First-principles data

At the PBEsol on HSE06 geometries level, a calcium–titanium defect pair (Ca_{Hf}–Ti_{Hf}) in monoclinic HfO₂ (space group P2₁/c, No. 14) (charge -1, spin 1/2, about C1 symmetry, nucleus: Hf with 7 O at 2.02 to 2.28 Å, 2.15 Å from the atom with the most spin) (remark: this charge is never the stable one; the isotropic part lacks core polarization) shows a ¹⁷⁷Hf isotropic hyperfine parameter a_iso of -9.61 MHz and a dipolar ¹⁷⁷Hf hyperfine coupling constant T (A∥ = a_iso + 2T) of 1.00 MHz.